ordered In<sub>0.4</sub>Al<sub>0.6</sub>N (1 0 0) [C2] (film thickness 3.6 Å) was studied in DFT (r2SCAN), where its electron affinity equals 4.39 eV.
The (010) surface of Zr2Ta3Ge4 [P21/c] (3.5 Å film) was studied in DFT-PBEsol, where its surface energy γ equals 2.31 J/m2.
Y<sub>2</sub>NiN<sub>2</sub> (0 0 1) [I4/mmm] (film thickness 11.9 Å) was studied in DFT (r2SCAN), where its surface energy γ equals 1.64 J/m2.
Within HISS, a neutral Zn monovacancy (site 3 of 3) in CdZn<sub>5</sub>O<sub>6</sub> [C2/m] (simulation box of 24 atoms) is found to have a net magnetic moment of the simulation cell (spin only) of 2 Bohr magnetons.
A N substitutional on O (4-fold site) in CaBi<sub>2</sub>SnO<sub>6</sub> [R3] (1 of 18 replaced) was studied in hybrid DFT (HSE06), where its net magnetic moment of the simulation cell (spin only) equals 1 Bohr magnetons and its maximum atom-resolved spin moment equals 0.518 Bohr magnetons.
Within hybrid DFT (HSE06), HfTiCu<sub>3</sub> (1 0 0) [P4/nmm] (film thickness 7.9 Å) is found to have a calculated band-gap energy of 0.00 eV.
Within mBEEF, a F3Li2Rb(100) slab [No. 71] (t_film = 9.6 Å) (remark: doubtful: it includes the strain energy of another functional's geometry) is found to have a surface energy γ of 0.45 J/m2.
BeZnGe<sub>2</sub>As<sub>4</sub> (1 0 0) [I-4] (film thickness 11.0 Å) was studied in r2SCAN+D3(BJ)-ATM, where its surface energy γ equals 1.20 J/m2.
S substituting for N (site 5 of 6) in Zn3Al2Zr3N8 [Cm] (1 in 16) was studied in PET-OMat-S (machine-learned potential), where its ΔE<sub>sub</sub> equals -0.93 eV.
Ru2IrRhCo [C2/c] was studied in PET-OMat-S (machine-learned potential), where its shear sound speed (polycrystalline) equals 3.441 km/s and its elastic-constant Debye temperature T<sub>D</sub> equals 478.5 K.
Within HISS, the (001) surface of ScTi3 [Pmmn] (10.4 Å film) (remark: doubtful: it includes the strain energy of another functional's geometry) is found to have a surface energy γ of 1.82 J/m2.
Mg<sub>4</sub>Sc<sub>5</sub>Rh (1 0 1) [P4/mmm] (film thickness 9.6 Å) was studied in r2SCAN+rVV10 (remark: doubtful), where its N(E) within ~0.2 eV of E<sub>F</sub> equals 1.228 states/eV per atom.
Pd substituting for Ge in Sr2GeO4 [P21/c] (1 in 4) was studied in SCAN+rVV10 (remark: doubtful: it includes the strain energy of another functional's geometry), where its ΔE<sub>sub</sub> equals 6.61 eV.
A Cd substitutional on Cu (site 2 of 2) in kesterite Cu<sub>2</sub>ZnGeTe<sub>4</sub> (with 25% cadmium) was studied in DFT (r2SCAN), where its a equals 6.160 angstrom, its lattice constant c equals 12.13 angstrom, its mean dopant–neighbour distance over the 4 closest atoms equals 2.826 angstrom and its relative variation of the volume per atom equals 5.802 %.
HfZrSe4I4 [P1] was studied in HSE06+D3, where its E<sub>mix</sub> (ref. ZrSe<sub>2</sub>I<sub>2</sub> and HfSe<sub>2</sub>I<sub>2</sub>, both P-1) equals 0.355 meV per atom.
Within hybrid DFT (HSE06), CaMnFeSi<sub>2</sub> (1 0 0) [I-4m2] (film thickness 3.8 Å) (remark: doubtful) is found to have a N(E) within ~0.2 eV of E<sub>F</sub> of 0.301 states/eV per atom and a spin polarization near E<sub>F</sub> of 25.60 %.
Within r2SCAN+D3(BJ), Zr<sub>2</sub>TiVS<sub>8</sub> [P-3m1] is found to have a maximum atom-resolved spin moment of 1.262 Bohr magnetons.
Within hybrid DFT (HSE06), PtAl<sub>4</sub>Ge [P4/mmm] (remark: doubtful: it includes the strain energy of another functional's geometry) is found to have a formation energy of -0.54 eV per atom.
Cs2Rh2Se3S [Cm] was studied in MACE-MPA-0 (machine-learned potential), where its mean atomic volume equals 25.4 Å^3/atom.
Rh<sub>2</sub>Au<sub>3</sub>Zn<sub>4</sub> [P-3m1] was studied in DFT-PBEsol, where its mean atomic volume equals 14.5 Å^3/atom.
When Mo3B2 (P4/mbm) is measured, a = 6, c = 3.15 Å (U3Si2 type). Mo<sub>3</sub>B<sub>2</sub> [P4/mbm] was studied in DFT (r2SCAN), where its a equals 6.013 angstrom and its lattice constant c equals 3.142 angstrom.
K substituting for Ca (site 1 of 2) in Ca3V2O8 [C2/m] (16.7% K) was studied in BLYP, where its net magnetic moment of the simulation cell (spin only) equals 1 Bohr magnetons and its maximum atom-resolved spin moment equals 0.141 Bohr magnetons.
RhNiCuZn (1 1 0) [F-43m] (film thickness 10.2 Å) was studied in DFT (LDA) (remark: doubtful: it includes the strain energy of another functional's geometry), where its surface energy γ equals 2.12 J/m2.
Ca<sub>2</sub>Pd<sub>6</sub>As<sub>3</sub> (10-10) [P-62m] (film thickness 6.3 Å) was studied in HSEsol, where its calculated band-gap energy equals 0.00 eV.
Measurements on Ca2SnO4 (Pbam) find a band gap of 5.05 eV. Within r2SCANh, Ca<sub>2</sub>SnO<sub>4</sub> [Pbam] is found to have a calculated largest energy gap near the Fermi level of 4.362 eV and a calculated ε(lowest unoccupied) − ε(highest occupied) of 4.362 eV.
AgCu<sub>19</sub> [P-1] was studied in DFT-PBEsol, where its N(E) within ~0.4 eV of E<sub>F</sub> equals 0.295 states/eV per atom.
Zr<sub>8</sub>C<sub>4</sub>O [P-4m2] was studied in DFT-PBEsol, where its N(E) within ~0.4 eV of E<sub>F</sub> equals 0.539 states/eV per atom.
A neutral Co monovacancy in CoAl<sub>3</sub> [P4<sub>2</sub>/mnm] (simulation box of 32 atoms) was studied in DFT (r2SCAN), where its average nearest-neighbor outward relaxation at the defect site equals -0.059 angstrom and its maximum atomic displacement in the host lattice equals 0.130 angstrom.
Within DFT-PBEsol, Co<sub>3</sub>Zn [P4/mmm] (remark: without LO-TO splitting) is found to have a highest-frequency Γ mode without LO–TO splitting of 279 cm^-1.
A neutral O vacancy (site 6 of 8) in Al2TaNbO8 [Cm] (36-atom cell, from the pure elements) was studied in MACE-MPA-0 (machine-learned potential), where its energy of formation equals 5.58 eV.
VPd<sub>2</sub>Au<sub>2</sub> (1 1 0) [I4/mmm] (film thickness 3.9 Å) was studied in r2SCAN+SOC, where its N(E) within ~0.2 eV of E<sub>F</sub> equals 0.922 states/eV per atom.
The (11-20) surface of DyCd2 [P6/mmm] (9.9 Å film) was studied in DFT-PBEsol, where its magnetic moment per atom equals 1.59 Bohr magnetons per atom.